When TiSSe (P3m1) is calculated with HSE06+D3(BJ), the density of states within about 0.2 eV of the Fermi level is 0.112 states/eV per atom. When ReFeNi (P3m1) is calculated with WC (remark: not the ground state), the density of states within about 0.2 eV of the Fermi level is 1.428 states/eV per atom, the mean Fermi velocity is 2.711 10⁵ m/s, the spin polarisation near the Fermi level is -24.06 % and the largest spin moment on one atom is 1.850 μB. When La2PtAl3 (R-3m) (at 2 GPa) is calculated with r2SCAN-L, the density of states within about 0.2 eV of the Fermi level is 0.523 states/eV per atom. We ran r2SCAN-L on LaScPtSi2 (I-4m2) and found that its density of states within about 0.2 eV of the Fermi level is 0.301 states/eV per atom. When Ba4ZnAl (P4/mmm) is calculated with PBEsol (remark: doubtful), the density of states within about 0.2 eV of the Fermi level is 0.820 states/eV per atom. When In2Ga2NSb3 (P3m1) is calculated with r2SCAN, the density of states within about 0.2 eV of the Fermi level is 0.142 states/eV per atom. When Sc3Pt2Al (Immm) is calculated with r2SCAN, the density of states within about 0.2 eV of the Fermi level is 0.612 states/eV per atom. When NbAu (Pmma) (on the lattice of NbPt) is calculated with LDA, the density of states within about 0.2 eV of the Fermi level is 0.691 states/eV per atom. When WInO4 (Cmmm) is calculated with TPSS, the density of states within about 0.2 eV of the Fermi level is 0.202 states/eV per atom. When Fe2Al3 (P-3m1) is calculated with optB88-vdW (remark: not the ground state), the density of states within about 0.2 eV of the Fermi level is 0.806 states/eV per atom, the spin polarisation near the Fermi level is -52.44 % and the largest spin moment on one atom is 1.770 μB. We ran PBEsol on Ni2Ir (P-6m2) and found that its density of states within about 0.2 eV of the Fermi level is 1.888 states/eV per atom, its spin polarisation near the Fermi level is -16.94 %, its shear modulus (Hill average) is 99.95 GPa, its Young's modulus (Hill average) is 266.7 GPa, its elastic constant C11 is 444.3 GPa and its elastic constant C12 is 213.7 GPa. We ran SG4 on YCo2Si2 (I4/mmm) (at the lattice parameters of CaCo2Si2) and found that its density of states within about 0.2 eV of the Fermi level is 0.556 states/eV per atom.